Compound; Symmetry; Case; Functional; Cubic anharmonic force as a percentage of the harmonic force at classical thermal displacements; Γ_4ph as a percentage of Γ_total for heat-carrying phonons; Percentage contribution of tunneling to thermal conductivity
Ba3UVS6; R-3c; temp. 300 K; r²SCAN+rVV10; 18; 4; 9
BaLaBiNiO6; P1; temp. 300 K; r²SCAN+U; 17; 6; 10
Bi2W3O10(TeO3)2; C2/c; temp. 600 K; r2SCAN; 20; 20; 68
LTT Nd2NiO4; -; temp. 300 K; r²SCAN+U; 15; 8; 19
CaFe3O(PO4)3; P21/m; at 300 K; r²SCAN+U; 14; 20; 21
Mg3CdS4; P-43m; temp. 600 K; r2SCAN; 29; 20; 4
ZnBeSe2; P-4m2; temp. 600 K; r2SCAN; 25; 17; 1
Sr4HfO6; R-3c; temp. 600 K; r2SCAN; 22; 16; 34
SrAl2GeO6; C2/c; at 600 K; r2SCAN; 21; 23; 40
Bi6TeO12; R-3; at 600 K; r²SCAN+rVV10; 23; 17; 37
SmOBr (samarium oxybromide); P4/nmm; temp. 600 K; r²SCAN+rVV10; 20; 14; 5
KNaTe; Pnma; temp. 300 K; r²SCAN+rVV10; 26; 11; 7
calcio-olivine (dicalcium silicate); -; temp. 300 K; r2SCAN; 14; 4; 6
CaTiN2; Pmmn; temp. 600 K; r2SCAN; 19; 18; 14
NiAs-type IrSn; -; temp. 600 K; r2SCAN; 29; 12; 4
Sr6N2Te3; R-3c; temp. 300 K; r²SCAN+rVV10; 16; 7; 14